{"compound": "GaP", "space_group": "#216", "system": "PKA on the P sublattice, primary knock-on atom with 4 bonds to Ga, initial kinetic energy 14.3 eV, directed along [0.75 0.4 1], 54° from head-on with a bonded neighbor, aimed 1.3 Å wide of the P atom 3.6 Å ahead, one 144-atom simulation at 0 K", "method": "PBEsol on r²SCAN geometries", "remark": "not checked against measurements", "highest potential energy of any trajectory frame, referenced to the ideal crystal [eV]": 10.82}